DFT results

α-Al2O3 in R-3c, Pt on Al's site, charge +2, spin 1/2, about C1 symmetry, nucleus: Pt with 6 O at 1.90 to 1.98 Å, part of the defect and with the most spin by HSE06 (remark: transition-metal guests' couplings missed their lab check; much of the isotropic part may be the PAW potential's error; the orbital term is left out, and may be large) -> ¹⁹⁵Pt isotropic hyperfine constant -546 MHz